DFT results

Sb2TeBr in R-3m
functional: r2SCAN+rVV10
nearest neighbours (Sb–Sb): 2.88 Å
nearest neighbours (Sb–Te): 2.96 Å
nearest neighbours (Sb–Br): 3.02 Å

Sc2ZrZnC in P4/mmm, tetragonal
functional: r2SCAN
nearest neighbours (Sc–C): 2.23 Å
nearest neighbours (Zr–C): 2.28 Å
nearest neighbours (Zr–Zn): 3.15 Å

K2NaCo(CN)6 in P2_1/c, monoclinic
functional: r2SCAN
nearest neighbours (C–N): 1.16 Å
nearest neighbours (Co–C): 1.87 Å
nearest neighbours (Na–N): 2.48 Å
nearest neighbours (K–N): 2.85 Å

RbKLi2S2 in P4mm, tetragonal
functional: r2SCAN
nearest neighbours (Li–S): 2.52 Å
nearest neighbours (K–Li): 3.21 Å
nearest neighbours (Rb–Li): 3.31 Å